First-principles data

N12 gives triclinic In$_{4}$Te$_{4}$Zr (P$\bar{1}$) a volume of 30.2 Å^3/atom.
HSE06+D3 gives trigonal S$_{6}$Sn$_{2}$Zr (P$\bar{3}$1m) (P$\bar{3}$1m ordering, 33% unlike pairs) a relative energy vs. the P$\bar{3}$1m ordering with 67% heteroatomic pairs of -40.30 meV atom⁻¹.
WC gives MgZn5SiO8 (Immm) (remark: doubtful: it includes the strain energy of another functional's geometry) a heat of formation of -1.83 eV/atom.
rVV10 predicts that orthorhombic C$_{2}$Cl$_{4}$N$_{3}$P (Cmcm) (under 2 GPa) has a volume of 17.3 Å^3/atom.
SCAN+rVV10 gives V2RuNi2Si4 (P3m1) a volume of 13.9 Å^3/atom.
DFT-HSE06 predicts that monoclinic BF$_{2}$ (P2$_{1}$/c) has a computed bandgap energy of 6.78 eV.
DFT-PBEsol gives rhombohedral Ca$_{3}$CrO$_{6}$ (R3) a heat of formation of -2.52 eV/atom.
PET-OMat-S (machine-learned potential) predicts that GaAl3P2Sb2 (Cm) has a volume of 25.2 Å^3/atom.
MACE-MPA-0 (machine-learned potential) gives monoclinic Fe$_{2}$S$_{2}$SeTe (Pm) (+2% (100) biaxial strain) a strain energy of 6.620 meV atom⁻¹ and an average in-plane stress (tensile positive) of 3.190 GPa.
rev-vdW-DF2 predicts that monoclinic Cl$_{2}$HfI$_{4}$Zr (C2) ((001) in-plane biaxial strain of +2%, no out-of-plane cell relaxation) has a strain energy of 1.477 meV atom⁻¹ and an average in-plane stress (tensile positive) of 0.392 GPa.
PET-MAD-S 1.6 (machine-learned potential) gives orthorhombic CdHg$_{3}$S$_{2}$Se$_{2}$ (Cmm2) a wavenumber of the lowest-lying optical phonon at the Brillouin zone centre (negative if imaginary) of 17.89 cm⁻¹.
PET-MAD-S 1.6 (machine-learned potential) predicts that monoclinic C$_{3}$H$_{9}$Br$_{2}$IS (C2/c) (under 4 GPa) has a wavenumber of the lowest-lying optical phonon at the Brillouin zone centre (negative if imaginary) of 26.11 cm⁻¹.
DFT-r2SCAN predicts that orthorhombic Al$_{4}$SSe$_{4}$Te (Pmm2) (-1.5% (100) biaxial strain) has a maximum distance from Al to its first-shell neighbors of 2.554 angstrom and a lattice strain Δd/d$_{0}$ of the (100) planes of 0.535 %.
SCAN+rVV10 predicts that PdPt7Sn (Imm2) has a DOS within ~0.2 eV of E$_{F}$ of 0.912 states/eV per atom.
TASK gives monoclinic S$_{2}$Se$_{2}$V$_{5}$ (C2/m) (+3.6% (001) biaxial strain) a computed bandgap energy of 0.00 eV.
SevenNet-l3i5 (machine-learned potential) predicts that tetragonal OsPt$_{3}$Si$_{4}$Y$_{2}$ (P$\bar{4}$m2) has an elastic constant C$_{44}$ of 41.38 GPa, a Poisson's ratio (Hill) of 0.383, a longitudinal acoustic velocity (polycrystalline average) of 4.678 km s⁻¹, a transverse elastic wave velocity in the polycrystal of 2.039 km s⁻¹ and a Debye temperature (elastic) of 265.5 K.
rVV10 predicts that trigonal SSe$_{6}$Sn$_{4}$Te (P3m1) has a bulk modulus K of 34 GPa.
RS-DDH predicts that triclinic OSe$_{3}$Te (P1) (under 2 GPa) has a computed direct band gap of 1.623 eV.
DFT-r2SCAN gives ZrPt3Ge2Si2 (Pm) a heat of formation of -0.56 eV/atom.
DFT-PBEsol gives cubic Ag$_{3}$HfLiTe$_{4}$ (P$\bar{4}$3m) an electron effective mass of 0.90 m₀.
DFT-r2SCAN gives cubic CoRhTaZn (F$\bar{4}$3m) a DOS within ~0.2 eV of E$_{F}$ of 0.378 states/eV per atom, an avg. Fermi velocity v$_{F}$ of 3.473 10⁵ m/s, a spin polarisation of the electronic states near the Fermi level of 89.22 % and a maximum atom-resolved spin moment of 1.234 Bohr magnetons.
DFT (LDA) gives cubic PbSe$_{3}$Zr (Pm$\bar{3}$m) a heat of formation of -0.64 eV/atom.
r2SCAN+rVV10 predicts that VMo2TaSe8 (P3m1) (+1.5% uniaxial strain along [11-20]) has a volume of 21.3 Å^3/atom.
RS-DDH gives trigonal lithium rubidium molybdate (RbLiMoO$_{4}$) (P31c) (with the lattice vectors of RbLiCrO$_{4}$) a computed bandgap energy of 7.87 eV.